Computed values

Crystal & Case & Functional & Remark & Ead (negative = bound) [eV] & Change in E_ads with respect to the pristine surface (positive = less strongly bound) [eV] \\
\hline
N2 on the (0001) surface of ruthenium precovered with 5.9 chlorine atoms per nm² & simulation cell of 1.02 nm² in the surface plane & rev-vdW-DF2 & this method missed its lab check on clean surfaces & -0.78 & -0.04 \\